| Crystal | System | Method | Remark | Mean reaction energy between zero coverage and this coverage [eV] |
|---|---|---|---|---|
| Ge(100)-(2×1), with one H on each dimer atom, after adsorbing 18.8 O per nm² | reaction O(g) → O(surface), 1.28 nm² cell | HSE06//r2SCAN+rVV10 | r2SCAN+rVV10 missed its lab check on metals; a rebuilt layer, which a real surface needn't reach | -5.29 |